* gaseous ZnCl2(C2H4), name: dichloro(ethylene)zinc: binary-encounter-Bethe (BEB) theory on G0W0 levels//ωB97X-D3(BJ) (remark: not checked against measurements) total electron-impact ionization cross section at 100 eV 14.4 Å², total electron-impact ionization cross section at 200 eV 11.7 Å², total electron-impact ionization cross section at 500 eV 7.20 Å², total electron-impact ionization cross section at 1000 eV 4.49 Å²